First-principles data

Fe2Hf3Si3 [No. 63] by r²SCAN => ρ_calc 9.86 g/cc, E_compound − E_competing phases 26 meV atom⁻¹, atomization energy per atom 6.00 eV/atom, density of states at the Fermi energy 0.42 per eV per atom
IrS4 [P21/c] by r²SCAN+rVV10 => ρ_calc 5.72 g/cc, E_compound − E_competing phases 57 meV atom⁻¹, atomization energy per atom 4.26 eV/atom, density of states at the Fermi energy 0.45 per eV per atom
Al12GaMg16 [No. 217] by r²SCAN => ρ_calc 2.27 g/cc, E_compound − E_competing phases 31 meV atom⁻¹, atomization energy per atom 2.53 eV/atom, density of states at the Fermi energy 0.33 per eV per atom
Sr2La2O5 [R-3m] by r²SCAN => ρ_calc 5.77 g/cc, E_compound − E_competing phases 29 meV atom⁻¹, atomization energy per atom 6.19 eV/atom
ordered BeGe0.5Si0.5N2 [No. 82] by r²SCAN => ρ_calc 4.15 g/cc, E_compound − E_competing phases 7 meV atom⁻¹, atomization energy per atom 5.49 eV/atom
AuCaGe [No. 62] by r²SCAN => ρ_calc 8.16 g/cc, E_compound − E_competing phases -46 meV atom⁻¹, atomization energy per atom 3.92 eV/atom, density of states at the Fermi energy 0.24 per eV per atom
ordered AgGaSe0.5S1.5 [No. 5] by r²SCAN => ρ_calc 4.94 g/cc, E_compound − E_competing phases 3 meV atom⁻¹, atomization energy per atom 3.45 eV/atom
Y3Zr2N4 [P-3m1] by r²SCAN+D4 => ρ_calc 6.17 g/cc, E_compound − E_competing phases 47 meV atom⁻¹, density of states at the Fermi energy 0.22 per eV per atom
K4Se8Sn3 [No. 68] by r²SCAN => ρ_calc 3.95 g/cc, E_compound − E_competing phases -5 meV atom⁻¹, atomization energy per atom 3.16 eV/atom [measured: K4Se8Sn3 (orthorhombic): density = 4.08 g/cm³ (X-ray density)]
Al2O7Si2 [No. 15] by r²SCAN => ρ_calc 3.19 g/cc, E_compound − E_competing phases 8 meV atom⁻¹, atomization energy per atom 6.44 eV/atom [measured: Al2O7Si2 (metakaolinite): density = 2.6 g/cm³ (298 K)]
Ca2SbH [P4/nmm] by r²SCAN+rVV10 => ρ_calc 3.74 g/cc, E_compound − E_competing phases 16 meV atom⁻¹, atomization energy per atom 3.46 eV/atom
Fe3Ni3P2 [No. 5] by r²SCAN => ρ_calc 7.57 g/cc, E_compound − E_competing phases 4 meV atom⁻¹, atomization energy per atom 4.71 eV/atom, density of states at the Fermi energy 0.44 per eV per atom